Simulation summary

amorphous organosilica (SiCOH) with a quarter of its siloxane linkages replaced by Si-CH2-Si (represented by Si32C16O48H32), reaction Si-C + CH3OH → Si-OCH3 + H-C of one molecule with one Si-C bond, one site picked for a low-lying TS, d(Si–C) = 1.86 Å, attacked Si bound to 3 O + 1 C, leaving C to 2 H + 2 Si, ∠Si–C–X = 108°, 111°, 114° / PBE0-D3(BJ) on r2SCAN+rVV10 geometries (remark: the same calculation in r2SCAN+rVV10 missed its lab check on reaction energies; the glass is a bond-switching model) / ΔE_r with respect to the isolated gas molecule and the empty glass host (exothermic if < 0) -0.68 eV
amorphous gallium-zinc oxide (5:1 Ga:Zn), Zn atom (bonded to 4 O; 3.97 Å from the defect) at interstitial H (charge +1; as a hydroxyl; nearest metals Ga at 2.4 Å, Ga at 2.4 Å, Ga at 2.6 Å, Zn at 2.7 Å and Zn at 3.1 Å) / LAK on r2SCAN geometries (remark: such values missed their lab check; a learned potential made the glass) / nuclear quadrupole coupling constant C_Q of ⁶⁷Zn -16.8 MHz
clean Mo(110), loss peak (mostly the C-H stretch of CH3 bonded to Mo and Si; the lower in wavenumber of 2 such) in the infrared difference spectrum (after less before, reacting groups only, field normal to the surface, 20 cm-1 line width) of the step F* + SiMe3* → SiMe3F (earlier: SiMe3F dissociates at its bond to F), 1.1 nm² per periodic cell / r2SCAN+rVV10 (remark: such values missed their lab check in r2SCAN+rVV10; the product may have lower forms) / harmonic vibrational wavenumber ν̃ 2672 cm⁻¹
reaction Ir(MeCp)(cod)* → Ir(MeCp)* + cod* on Ir(111) precovered with 7.4 O per nm², 1.61 nm² cell, cod: 1,5-cyclooctadiene / harmonic transition-state theory on r2SCAN+rVV10//rev-vdW-DF2 (remark: the same calculation in rev-vdW-DF2 missed its lab check on clean surfaces' barriers; DFT didn't follow the whole path; may be too fast, as any rise to the separated fragments isn't counted) / log10 of the unblocked reaction probability per gas-surface encounter at 300 °C (no blocking by the layer) -7.2
amorphous InGaZnO4 (cooled at 3 K/ps), O atom (bonded to 3 Ga; 2.99 Å from the defect) at an O vacancy with one H 2.2 Å away (charge -1; as H on metal; the missing O was bonded to 1 In, 1 Ga and 2 Zn; the metals nearest to the vacant site are Ga at 1.7 Å, Zn at 1.8 Å, Zn at 2.3 Å, In at 2.4 Å and Zn at 2.9 Å) / HSE06 on r2SCAN geometries (remark: such values missed their lab check; a learned potential made the glass; metals trap two of the electrons, and in HSE06 such forms are almost never as stable as charge +1) / ¹⁷O NMR quadrupolar coupling parameter C_Q 4.89 MHz
acetic acid adsorbed on bare IrO2(110), coverage 0.83 per nm², reacted: split into C2H3O2 (on Ir) and H (on O), 1 O-H bond opened / vdW-DF2 (remark: the same calculation in r2SCAN+rVV10 missed its lab check; the thin slab distorts; other products may be lower) / adsorption energy of the reacted state relative to the gas-phase molecule (negative if exothermic) -3.03 eV
otherwise H-covered Si(110), band of the bend of GeH bonded to Ge and two Si (mixed with the wag of AsH2 bonded to Ge; 2 modes per cell) at the reacting site after the step AsH3(g) → AsH2* + H* (at two bonded surface atoms (bare Ge and bare Ge)), 1.3 nm² cell / rev-vdW-DF2 (remark: not checked against measurements; the product may have lower forms) / IR intensity per cell with the field normal to the surface 5.1 km/mol
baddeleyite (ZrO2), N substitutional on O paired with a N substitutional on O, charge -1, spin 1/2, on the O site with 4 Zr at a mean 2.21 Å and the O site with 4 Zr at a mean 2.21 Å, about Ci symmetry, nucleus: Zr with 6 O at 2.05 to 2.30 Å and 1 N at 2.18 Å, 2.18 Å from the atom with the most spin, mean of 2 alike / r2SCAN on HSE06 geometries (remark: this charge is never the stable one) / C_Q(⁹¹Zr) -21.9 MHz / integrated spin magnetization in the atom's Voronoi volume 0.008 electrons